We ran ωB97M-V//ωB97X-D3(BJ) on the gas-phase dissociation NbCl5(thf)⁻ → NbCl5⁻ + THF (thf: tetrahydrofuran) (remark: not checked against measurements) and found that its reaction energy for dissociation at 0 K is 0.67 eV.
We ran PBEsol on rutile TiO2 with 1 Zn for Ti and 1 interstitial Zn in 16 formula units (lowest arrangement found, stress-free, space group Cm, the ideal rutile cell's axes a ≤ b) (remark: not checked against measurements; the rutile cell can't hold a distortion that may lower it) and found that its lattice constant a is 4.614 Å, its unit-cell dimension b is 4.700 Å, its c is 2.940 Å, its cell volume per formula unit is 31.88 Å3 and its largest departure of a unit-cell angle from 90° is 0.6 °.
When the reaction MoO2(acac)2* → MoO2(CH3C(O)CHC(CH2)O)(acac)* + H* on Mo(321) precovered with 16.2 B per nm² (1.67 nm² cell, acac: acetylacetonate) is calculated with harmonic transition-state theory on optB88-vdW//rev-vdW-DF2 (remark: the same calculation in rev-vdW-DF2 missed its lab check on clean surfaces' barriers; may be too fast, as any rise to the separated fragments isn't counted), the log10 k_fwd (s⁻¹) at 200 °C is 4.2, the log10 k_fwd (s⁻¹) at 300 °C is 5.5, the log10 k_fwd (s⁻¹) at 400 °C is 6.4 and the common logarithm of the reaction probability per molecule striking the surface from the gas at 300 °C is 0.0.
We ran optB88-vdW//rev-vdW-DF2 on the reaction Si2H6* → SiH3SiH2* + H* on Si-terminated TaSi2(10-12) precovered with 6.5 I per nm² (1.53 nm² cell) (remark: the same calculation in rev-vdW-DF2 missed its lab check on clean surfaces' barriers; the surface itself rearranges; the layer rearranges into a higher form than its reference, and a lower one may exist; the search may have missed a lower arrangement of the layer; any barrier to entering the layer is left out) and found that its apparent activation energy relative to the gas-phase reactant is 0.96 eV.
We ran r2SCAN-D4//ωB97X-D3(BJ) on the reactant complex of the gas-phase oxidative addition NbHCp2 + HCl → NbH2Cp2Cl (triplet) (remark: not checked against measurements) and found that its ΔH(298 K) relative to separated reactants is -36.8 kJ/mol.
We ran r2SCAN+rVV10 on a surface O atom (bonded to 2 Hf, and to Al of the adsorbate; level with the adsorbate-free surface's top heavy atom) beside intact adsorbed AlMe2(OiPr) on bare monoclinic HfO2(-111) (coverage 0.76 per nm²) and found that its smallest bond length d(O–Hf) is 2.05 Å, its max. O-Hf bond distance is 2.13 Å and its O(surface)-Al(adsorbate) bond distance is 1.77 Å.
When the removal of one surface atom as CF2(g) on diamond(111), with one H on each top C atom, after replacing 18.3 H per nm² by F (0.88 nm² cell) is calculated with r2SCAN+rVV10 (remark: not checked against measurements; an upper bound), the removal energy at the easiest site found, with any ligands taken from the surface is 7.98 eV.
We ran transition-state theory on HSE06//r2SCAN+rVV10 on a lone gold adatom on monolayer WS2 (remark: the same calculation in r2SCAN+rVV10 missed its lab check on barriers; the prefactor is assumed, and may be tenfold off) and found that its site-to-site jump frequency per path along the easiest direction at 25 °C is 2.5e+11 s⁻¹.
When the abstraction RuH2(PF3)4(g) + Cl(g) → RuH(PF3)4(g) + HCl(g) is calculated with PW6B95-D3(BJ)//ωB97X-D3(BJ) (remark: the same calculation in ωB97M-V missed its lab check on transition metals' reaction enthalpies), the heat of reaction ΔH at 298 K is -117.6 kJ/mol.
We ran HSE06 on r2SCAN+rVV10 geometries on a free-standing Hf0.5Zr0.5O2 slab (parent phase: tetragonal P42/nmc, orientation: (100), cation layers: 8) (1 NH-for-O substitution(s) per 37 Å² surface cell on each side, layer-by-layer Hf/Zr ordering, indices of the 3.6 × 3.6 × 5.2 Å bulk cell) (remark: not checked against measurements; the bare film is only metastable; it may have no barrier to the lower form; only metastable) and found that its total-energy change per substitution of NH for O on the bare film, with uptake of NH3 and release of H2O (negative when energetically favoured) is 0.748 eV.
When Co on Hf's site in HfSiO4 [I41/amd] (net spin 3 μB at charge -2 and 2 μB at charge -3) is calculated with DD-r2SCAN (remark: a real capture probably passes through an excited state; such barriers missed their lab check, and real ones can be far lower), the E_b,n (classical, CC diagram, q = -2 before capture) is 0.11 eV and the Marcus barrier for conduction-band electron capture by the -2 charge state is 0.11 eV.
When substitutional As on the Ga site near the As-terminated GaAs(001) surface covered with Al2O3 (interface 2 (lower, As-terminated GaAs (001) vs Al2O3), 5.2 Å into GaAs, site with 4 As bonds) is calculated with r2SCAN (remark: one site in one model; the same calculation in HSE06 missed its lab check), the effective correlation energy U for defect charge q = +1 is 0.34 eV.
When the band of the Si-O stretch of OH bonded to Si (mixed with the motion of the slab's own bonds; bend of OH bonded to Si; the higher in wavenumber of 2 such; 6 modes per cell) at the reacting site after the step Zr-O-H* + HfCl4 → Zr-O-HfCl3* + HCl (earlier: ZrCl4 binds at O-H and loses Cl as HCl, then H2O replaces the grafted group's Cl with OH, releasing HCl (three times)) on (101)-oriented alpha-cristobalite SiO2 with 4.9 Q3 Si-OH surface sites per nm² (1.6 nm² surface cell) is calculated with r2SCAN+rVV10 (remark: the product may have lower forms), the average length of the stretching bonds is 1.619 Å, the Cartesian IFC between the bonded atoms in the bond direction is 28.2 eV/Å² and the share of the assigned vibration in the band is 57 %.
When HCOOH* → HCO* + OH* on Ir(211) precovered with 12.8 F atoms/nm² (supercell area of 1.09 nm²) is calculated with r2SCAN+rVV10//rev-vdW-DF2 (remark: the same calculation in rev-vdW-DF2 missed its lab check on clean surfaces' barriers; the barrier may be too high, as the path starts above the reactants' lowest state; the layer rearranges into a higher form than its reference, and a lower one may exist), the transition-state energy relative to the adsorbed reactant is 1.49 eV, the apparent activation energy relative to the gas-phase reactant is 0.13 eV and the ΔΔE_TS (covered − clean, each vs. gas phase) is 1.01 eV.
When the reaction Sc* + 3 F* + 2 CH3COOH(g) → Sc vacancy + ScF(CH3COO)2(g) + 2 HF(g) at a top Sc atom (originally bonded to 5 F) on five-coordinate site of ScF3(100) (1.62 nm² supercell) is calculated with RPBE//r2SCAN+rVV10 (remark: r2SCAN+rVV10 missed its lab check on which materials etch; includes a rearrangement of the surface; the vacancy's form may be peculiar to r2SCAN+rVV10), the total reaction energy per atom removed is 4.41 eV.
We ran LAK with a full core hole on r2SCAN geometries on an O atom (neighbours Zn at 1.96 Å (which has 4 O), In at 2.12 Å (5 O), In at 2.20 Å (6 O), In at 2.24 Å (5 O)) in amorphous In-Ga-Zn oxide (In:Ga:Zn = 4:1:1) (defect-free, quenched sample 5, rearranged to a lower form, 1 eV broadening, energy scale calibrated to ZnO's measured peak) (remark: not checked against measurements; a learned potential made the glass) and found that its peak absorption cross section at the oxygen K edge (1st peak out of 2) is 1.24 Mb and its O K-edge XANES peak height (absolute cross section, 2nd of 2 peaks) is 0.58 Mb.